DFT results

At the r2SCAN level, PdCs$_2$S$_2$ in Immm, No. 71 shows a lowest q = 0 optical phonon frequency ν$_{opt}$ (minus sign if imaginary) of 45.05 1/cm, an orientation-averaged phonon thermal conductivity at room temperature of 3.668 W/mK and a κ$_l$,avg (300 K, no isotope scattering) of 3.708 W/mK.
At the PBEsol level, CuPdTi$_2$ in P4/mmm, No. 123 shows a lowest q = 0 optical phonon frequency ν$_{opt}$ (minus sign if imaginary) of 114.1 1/cm.
According to PBEsol, Hf2TiGeC4 in P3m1 has a heat of formation of -0.02 eV/atom.
According to HSE06, Ta3In in P4/mmm has a N(E) within ~0.2 eV of E$_F$ of 0.399 states/eV per atom and an avg. Fermi velocity v$_F$ of 4.806 10⁵ m/s.
According to r2SCAN, RbLiGa2S4 in I-4 has a m$_e$* of 0.37 m0.
According to LDA, Ag$_2$Rb$_2$SeTe in P$\bar{6}$m2, No. 187 (biaxially strained by -3% in the (10$\bar{1}$0) plane, cell otherwise fixed) (remark: without LO-TO splitting) has a highest phonon wavenumber at q = 0 (without LO–TO splitting) of 201 1/cm.
At the r2SCAN level, GaB2N2P in I-4m2 shows a lattice parameter a of 2.991 Å, a unit cell dimension c of 12.94 Å, a volumetric mass density of 4.315 g/cm^3, a nearest-neighbor distance averaged over all atoms of 1.782 Å, a distance from boron to the closest atom in its first coordination shell of 1.716 Å and a distance from boron to the furthest atom in its first coordination sphere of 1.906 Å.
In the lab, unstrained AgAlS2 (chalcopyrite, I-42d) shows a band gap of 3.13 eV. At the HSE06 level, silver aluminum sulfide in P3m1, No. 156 (-1.5% (0001) biaxial strain) shows a computed band gap E$_g$ of 2.75 eV.
At the PBEsol level, Ga$_3$In$_2$BN$_6$ in Pmm2, No. 25 (remark: without LO-TO splitting) shows a highest phonon wavenumber at q = 0 (without LO–TO splitting) of 867 1/cm.
According to r2SCAN, SnBaN$_2$ in I$\bar{4}$2d, No. 122 has a computed band gap E$_g$ of 1.92 eV.
At the r2SCAN level, FrGe2F5 in I4/mmm shows a cell volume per atom of 17.2 Å^3/atom.
According to PBEsol, HfK$_2$TeO$_6$ in Fm$\bar{3}$m, No. 225 (+2.4% [001] uniaxial strain) (remark: doubtful: two programs disagree under PBEsol) has an ε$_s$ of 20.6.
According to PBEsol, In$_4$Sr$_3$O$_9$ in R3, No. 146 has a m$_e$* of 0.28 m0.
At the rev-vdW-DF2 level, ZnRu$_2$P in P4/mmm, No. 123 (remark: without LO-TO splitting) shows a highest phonon wavenumber at q = 0 (without LO–TO splitting) of 327 1/cm.
According to r2SCAN, Cd$_3$CaO$_4$ in Pmmm, No. 47 has a computed band gap E$_g$ of 0.77 eV.
According to PET-MAD-S 1.6 (machine-learned potential), SnAgRh$_2$ in Fm$\bar{3}$m, No. 225 has a shear modulus (VRH average) of 38.07 GPa, a polycrystalline Young's modulus (Hill) of 104.7 GPa, a single-crystal elastic constant C11 of 160.8 GPa, a single-crystal elastic constant C12 of 130.1 GPa, a single-crystal elastic constant C44 of 68.75 GPa and a Poisson's ratio (Hill) of 0.376.